DFT results

- MnO8Sr6 (No. 225): r²SCAN+U Mn 3d orbital occupancy per atom 4.8, occupied Mn 3d band centre relative to the VBM -3.20 eV, O 2p orbital occupancy per atom 5.3, occupied O 2p band centre relative to the VBM -1.26 eV
- BaRhAgSn2 (I-4m2): r2SCAN calculated E_g 0.00 eV
- F6ReTl (No. 166): r2SCAN E_hull 23 meV per atom, crystal binding energy relative to isolated atoms 4.17 eV per atom, crystallographic density D_x 6.16 g/cm³, formation energy per atom including spin-orbit coupling -2.264 eV per atom
- AgBa3 (No. 123): r2SCAN logarithmic volume derivative of the magnetic moment 1.87, hydrostatic bulk modulus 13.4 GPa